DFT results

strained cells' stresses (r²SCAN+rVV10) gives ordered Mg0.8Zn0.2Se in Cmc21 (temperature: 900, bands: hse06, carriers: holes, doping: 19) an input longitudinal modulus for the AMSET calculation of 78 GPa.
strained cells' stresses (r²SCAN+rVV10) gives CuSe3Br in Pmna an input longitudinal modulus for the AMSET calculation of 43 GPa.